Calculations on the nitrogen-vacancy pair (N(O)–V(O)) in InGaZnO4 (IGZO) [P2/m, No. 10] (cation-ordered, O sites with 2 Ga + 2 Zn (mean 2.03 Å) and 3 In + 1 Zn (mean 2.12 Å) neighbours, moment 0 μB in charge state +3 and 1 μB in charge state +2) with HSE (remark: one charge is never the lowest (negative U); a lower electronic state was found; the pair isn't bound at some charges; an unsure charge correction; one vibration describes it poorly; such barriers missed their lab check, and real ones can be far lower) yield a classical hole trapping barrier from configuration-coordinate potential energy curves, defect charge +2 before capture of 1.04 eV. With PBEsol ΔSCF on r2SCAN+rVV10 geometries, we obtain for a surface Si atom (bonded to 4 O, and to N of the adsorbate; 1.5 Å below the adsorbate-free surface's top heavy atom) beside intact adsorbed BuNH2 on dried amorphous SiO2, with strained, exposed Si and 1.4 free OH per nm² (coverage 0.69 per nm²) (remark: its lab check passed, but had no case like this; one small patch, and a learned potential made the glass; the surface is metastable, as it has a lower form) a Si 2p3/2 core ionization energy (relative to the vacuum level of the surface with no adsorbate, calibrated using one experimental peak) of 108.96 eV and a Si 2p3/2 binding energy shift relative to the substrate peak of 0.39 eV.